Computed values

1. cubic SrPd4Ag intermetallic (F-43m, #216), cadmium-for-silver substitution, 12.5% Cd-doped: OFR2 density of states within about 0.4 eV of the Fermi energy 0.618 states/eV per atom
2. Fe4Pt2Pd3 (C2/m), (100) surface, 12.0 Å film: PBEsol density of states within about 0.2 eV of the Fermi energy 0.964 states/eV per atom, largest local magnetic moment (spin contribution) 3.162 μ_B
3. trigonal MoCr2W2ZrN6 (P312, #149): PBEsol (remark: doubtful: the cell and its end members may not have kept one structure) mixing energy relative to ZrW2Mo3N6 and ZrW2Cr3N6 in the P312 structure 19.28 meV atom⁻¹
4. cubic titanium manganese ruthenium silicide TiMnRuSi (F-43m, #216): r2SCAN+rVV10 density of states within about 0.4 eV of the Fermi energy 0.646 states/eV per atom, spin polarisation near the Fermi level -91.57 %, largest local magnetic moment (spin contribution) 1.238 μ_B